DFT results

anisotropic Eliashberg theory in PBEsol run on hexagonal MgNbB4 (P6/mmm) finished: superconducting critical temperature Tc (anisotropic Migdal–Eliashberg) = 3.4 K
anisotropic Eliashberg theory in PBEsol run on tetragonal ZrNbCN (P4/nmm) finished: superconducting critical temperature Tc (anisotropic Migdal–Eliashberg) = 16.9 K
anisotropic Eliashberg theory in PBEsol run on rhombohedral PdAu3Be4 (R3) finished: superconducting critical temperature Tc (anisotropic Migdal–Eliashberg) = 1.6 K
anisotropic Eliashberg theory in PBEsol run on rhombohedral TiVC2 (R-3m) finished: superconducting critical temperature Tc (anisotropic Migdal–Eliashberg) = 3.2 K
anisotropic Eliashberg theory in PBEsol run on InSnBi (R3m) finished: superconducting critical temperature Tc (anisotropic Migdal–Eliashberg) = 5.8 K
anisotropic Eliashberg theory in PBEsol run on CoNi3H8 (Pm-3m) finished: superconducting critical temperature Tc (anisotropic Migdal–Eliashberg) = 0.0 K
anisotropic Eliashberg theory in PBEsol run on Ba2AuO4 (I4/mmm) finished: superconducting critical temperature Tc (anisotropic Migdal–Eliashberg) = 0.9 K
anisotropic Eliashberg theory in PBEsol run on orthorhombic Pd4BH2 (Cmmm) finished: superconducting critical temperature Tc (anisotropic Migdal–Eliashberg) = 0.3 K
anisotropic Eliashberg theory in PBEsol run on V2Cr2SiB6 (Cmmm) finished: superconducting critical temperature Tc (anisotropic Migdal–Eliashberg) = 0.0 K
anisotropic Eliashberg theory in PBEsol run on hexagonal V3CoBe3B2 (P-62m) finished: superconducting critical temperature Tc (anisotropic Migdal–Eliashberg) = 4.7 K
anisotropic Eliashberg theory in PBEsol run on La3S4 (I-43d) finished: superconducting critical temperature Tc (anisotropic Migdal–Eliashberg) = 12.9 K; vs experimental value: superconducting temperature 8.3 K
anisotropic Eliashberg theory in PBEsol run on Pd12P2H5 (P4mm) finished: superconducting critical temperature Tc (anisotropic Migdal–Eliashberg) = 2.0 K
anisotropic Eliashberg theory in PBEsol run on tetragonal Pd4Cu2AgH3 (I4mm) finished: superconducting critical temperature Tc (anisotropic Migdal–Eliashberg) = 0.3 K
anisotropic Eliashberg theory in PBEsol run on Y3Ni2B6 (Immm) finished: superconducting critical temperature Tc (anisotropic Migdal–Eliashberg) = 0.5 K
anisotropic Eliashberg theory in PBEsol run on Ti8N7 (Fm-3m) finished: superconducting critical temperature Tc (anisotropic Migdal–Eliashberg) = 18.8 K
anisotropic Eliashberg theory in PBEsol run on trigonal barium disilicide (P-3m1) finished: superconducting critical temperature Tc (anisotropic Migdal–Eliashberg) = 0.3 K; vs experimental value: superconducting temperature 6.8 K (EuGe2 type)
anisotropic Eliashberg theory in PBEsol run on tetragonal Ti3NbN4 (I4/mmm) finished: superconducting critical temperature Tc (anisotropic Migdal–Eliashberg) = 18.1 K
anisotropic Eliashberg theory in PBEsol run on BiTh3Te2 (P-3m1) finished: superconducting critical temperature Tc (anisotropic Migdal–Eliashberg) = 0.0 K
anisotropic Eliashberg theory in PBEsol run on Tc5Si3 (I4/mcm) finished: superconducting critical temperature Tc (anisotropic Migdal–Eliashberg) = 12.3 K
anisotropic Eliashberg theory in PBEsol run on tetragonal La2YMg2 (I4/mmm) finished: superconducting critical temperature Tc (anisotropic Migdal–Eliashberg) = 3.7 K
anisotropic Eliashberg theory in PBEsol run on monoclinic Hf3Ti2TaN6 (Cm) (remark: relaxed again into space group C2/m) finished: superconducting critical temperature Tc (anisotropic Migdal–Eliashberg) = 16.5 K
anisotropic Eliashberg theory in PBEsol run on cubic HfTaNb2 (Fm-3m) finished: superconducting critical temperature Tc (anisotropic Migdal–Eliashberg) = 20.5 K
anisotropic Eliashberg theory in PBEsol run on TiNb2S6 (P-3m1) finished: superconducting critical temperature Tc (anisotropic Migdal–Eliashberg) = 16.8 K
anisotropic Eliashberg theory in PBEsol run on rhombohedral Sc2ZrMo2C5 (R3m) finished: superconducting critical temperature Tc (anisotropic Migdal–Eliashberg) = 19.5 K